Simulation summary

According to r²SCAN with HSE06 band edges, a TaMoN contact to AlGaAs$_2$(110) (remark: this method failed its lab check) has a φ$_{Bn}$ of 0.87 eV and a φ$_{Bp}$ of 0.87 eV.
According to r²SCAN with HSE06 band edges, a LaTe contact to GaSb(001) (remark: this method failed its lab check) has a φ$_{Bn}$ of 0.52 eV and a φ$_{Bp}$ of 0.02 eV.
At the r²SCAN+rVV10 with HSE06 band edges level, Sr$_2$Nb$_2$O$_7$(010) [Cmc2$_1$] covered by Zr$_3$AlN(010) [Cmcm] (remark: this method failed a lab check: a barrier's change between two metals on one substrate) shows a φ$_{Bn}$ of -0.08 eV and a φ$_{Bp}$ of 4.13 eV.
According to r²SCAN with HSE06 band edges, YSi on In2AsP(001) (remark: this method failed a lab check: a barrier's change between two contacts on one III–V crystal; this method failed a lab check: a barrier's change between two nitrides or other such compounds on Si or Ge) has a φ$_{Bn}$ of -0.12 eV and a φ$_{Bp}$ of 0.87 eV.
At the r²SCAN+rVV10 with HSE06 band edges level, P4/mmm NbIr(101) on P41212 SiO2(101) (remark: this method failed a lab check: a barrier's change between two metals on one substrate) shows a φ$_{Bn}$ of 2.59 eV and a φ$_{Bp}$ of 4.97 eV.
According to r²SCAN+rVV10 with HSE06 band edges, Al(111) on LaOCl(001) (matlockite structure) has a φ$_{Bn}$ of 1.61 eV.
According to r²SCAN+rVV10 with HSE06 band edges, monolayer WSi2N4 on Nb2CS2 (remark: this method failed a lab check: a barrier's change between two contacts, against spectra) has a φ$_{Bn}$ of 2.338 eV and a φ$_{Bp}$ of 0.356 eV.
At the r²SCAN with HSE06 band edges level, an Ag$_3$Sb contact to GaN(000-1) (remark: this method failed its lab check) shows a φ$_{Bn}$ of 2.15 eV and a φ$_{Bp}$ of 1.01 eV.
According to r²SCAN with HSE06 band edges, a ScP contact to GaAs(110) (remark: this method failed its lab check) has a φ$_{Bn}$ of 0.72 eV and a φ$_{Bp}$ of 0.50 eV.
According to r²SCAN with HSE06 band edges, a Gd$_3$Si$_5$ contact to AlGaAs$_2$(001) (remark: this method failed a lab check: a barrier's change between two contacts on one III–V crystal; this method failed a lab check: a barrier's change between two nitrides or other such compounds on Si or Ge; 4f levels left out) has a φ$_{Bn}$ of 0.41 eV and a φ$_{Bp}$ of 1.33 eV.
At the r²SCAN+rVV10 with HSE06 band edges level, Pnnm NiSb2(010) on I4/mmm Sr2ZnN2(001) (remark: this method failed a lab check: a barrier's change between two metals on one substrate) shows a φ$_{Bn}$ of 0.76 eV and a φ$_{Bp}$ of 0.86 eV.
At the r²SCAN+rVV10 with HSE06 band edges level, Pm-3n Nb3Te(100) on Cm AlGa3N4(010) [wurtzite (11-20)] (remark: this method failed a lab check: a barrier's change between two metals on one substrate) shows a φ$_{Bn}$ of 1.48 eV and a φ$_{Bp}$ of 2.25 eV.
At the r²SCAN with HSE06 band edges level, a ZrCr$_2$ contact to H-terminated diamond(001) (remark: this method failed its lab check) shows a φ$_{Bn}$ of 3.49 eV and a φ$_{Bp}$ of 1.80 eV.
According to r²SCAN with HSE06 band edges, a NiSb$_2$ contact to Ge(110) (remark: this method failed its lab check) has a φ$_{Bn}$ of 0.60 eV and a φ$_{Bp}$ of 0.05 eV.
According to r²SCAN+rVV10 with HSE06 band edges, Mo(110) bonded to Sc$_2$O$_3$(110) has a φ$_{Bn}$ of 1.45 eV.
According to r²SCAN with HSE06 band edges, a Ta$_5$Si$_3$ contact to Si(111), with interfacial Sb (remark: this method failed its lab check) has a φ$_{Bn}$ of 0.45 eV and a φ$_{Bp}$ of 0.67 eV.